lanthanum tantalate (I41/a, no. 88) was studied in DFT (r2SCAN), where its effective mass of electrons equals 2.21 m₀.
Pb2Mg2SSe3 (P4mm, no. 99) (+3% biaxial strain in the (110) plane) was studied in DFT-LDA, where its effective mass of electrons equals 0.63 m₀.